According to LDA, neutral O in an interstitial position in MnAl5 (space group P-62m) (manganese-rich, 36 atoms/cell) (remark: doubtful: it includes the strain energy of another functional's geometry) has a defect formation energy of -3.07 eV.
According to PET-OMAD-S (machine-learned potential), a neutral Ge vacancy (site 4 of 8) in Ti2PtNiGe2 (space group Pm) (48-atom cell, chemical potentials of the pure elements) has a defect formation energy of 3.83 eV.
At the HSE06 level, a neutral Ni vacancy in CaIrNi (space group C2/m) (36-atom cell, chemical potentials of the pure elements) (remark: doubtful: it includes the strain energy of another functional's geometry) shows a defect formation energy of 1.34 eV.
According to optB88-vdW, neutral Li in an interstitial position in TlMnSbI6 (space group P312) (27-atom cell, chemical potentials of the pure elements) (remark: doubtful: it includes the strain energy of another functional's geometry) has a defect formation energy of -1.10 eV.
According to r2SCAN+D3(BJ), a neutral Te vacancy (site 3 of 5) in a sheet of ordered BiSbS0.5Te2.5 (20-atom cell, chemical potentials of the pure elements) (remark: doubtful: it includes the strain energy of another functional's geometry) has a defect formation energy of 1.39 eV.
At the r2SCAN level, a neutral Mn interstitial in MnAu7 (space group I4/mmm) (32-atom cell, Au-rich) (remark: doubtful: it includes the strain energy of another functional's geometry) shows a defect formation energy of 3.11 eV.
At the PBEsol level, a neutral Ni vacancy in NiCu3 (space group I4/mmm) (copper-rich, 32 atoms/cell) shows a defect formation energy of 1.16 eV.
At the PET-OMAD-S (machine-learned potential) level, a neutral Se-on-S antisite (next to 2 Ta and 1 W) in Ta3WS6Se2 (space group Imm2) (24-atom cell, from the pure elements) (remark: doubtful: it includes the strain energy of another functional's geometry) shows a defect formation energy of 0.47 eV.
According to r2SCAN, neutral N in an interstitial position in Mn2PtNi9 (space group Cmmm) (24-atom cell, chemical potentials of the pure elements) (remark: doubtful: it includes the strain energy of another functional's geometry) has a defect formation energy of 0.79 eV.
At the rMS-RPBEl level, a neutral B vacancy in ScHf2B6 (space group P-31m) (27-atom cell, chemical potentials of the pure elements) (remark: doubtful: it includes the strain energy of another functional's geometry) shows a defect formation energy of 4.05 eV.
At the LDA level, neutral antisite In on the Mg sublattice (site 3 of 3) in Mg5In (space group Cmmm) (indium-rich, 36 atoms/cell) (remark: doubtful: it includes the strain energy of another functional's geometry) shows a defect formation energy of -0.32 eV.
According to r2SCAN, a neutral Sn vacancy in Sc4Sn3 (space group I-43d) (tin-rich, 28 atoms/cell) has a defect formation energy of 3.30 eV.
According to AM05, a neutral O vacancy in ordered Mg0.5Cd0.5O (space group I-42d) (32-atom cell, chemical potentials of the pure elements) (remark: doubtful: it includes the strain energy of another functional's geometry) has a defect formation energy of 3.91 eV.
At the r2SCAN level, neutral N in an interstitial position in MgHfPtZn (space group F-43m) (32-atom cell, chemical potentials of the pure elements) shows a defect formation energy of -0.62 eV.
At the PBEsol level, a neutral C vacancy in Ti3ZnC2 (space group P6_3/mmc) (48-atom cell, chemical potentials of the pure elements) shows a defect formation energy of 2.40 eV.
According to PBEsol, a neutral Pd vacancy (site 4 of 4) in ZrPd9Sb2 (space group P4/mmm) (24-atom cell, from the pure elements) has a defect formation energy of 1.68 eV.
According to r2SCAN, a neutral Al vacancy (next to 12 Ti) in Ti8Al3 (space group C2/m) (33-atom cell, Al-rich) has a defect formation energy of 3.69 eV.
At the MS1 level, a neutral Hf vacancy in HfZrAg (space group P4/nmm) (24-atom cell, chemical potentials of the pure elements) (remark: doubtful: it includes the strain energy of another functional's geometry) shows a defect formation energy of 2.77 eV.
According to r2SCAN, a neutral Ru vacancy (next to 8 Al, 1 Co and 5 Ru) in Ru3CoNiAl5 (space group P4mm) (40-atom cell, from the pure elements) has a defect formation energy of 1.52 eV.
According to HSE06, a neutral Ag vacancy in Mg4Ag3 (space group R-3) (silver-rich, 28 atoms/cell) (remark: doubtful: it includes the strain energy of another functional's geometry) has a defect formation energy of 0.80 eV.
According to MACE-MPA-0 (machine-learned potential), a neutral C vacancy (next to 4 Nb and 2 Ta) in TaNb4VC3 (space group P1) (36-atom cell, chemical potentials of the pure elements) has a defect formation energy of 2.37 eV.
According to SevenNet-0 (machine-learned potential), a neutral O vacancy (next to 1 Sn) in Ba4LaSn3O12 (space group Im-3m) (40-atom cell, chemical potentials of the pure elements) has a defect formation energy of 1.04 eV.
According to PBEsol, a neutral Hf vacancy (13-fold site) in Hf5Se4 (space group I4/m) (27-atom cell, Hf-rich) has a defect formation energy of 1.67 eV.
At the r2SCAN+D3(BJ) level, a neutral S vacancy (site 2 of 4) in CsIn5S8 (space group C2/m) (28-atom cell, chemical potentials of the pure elements) shows a defect formation energy of 2.54 eV.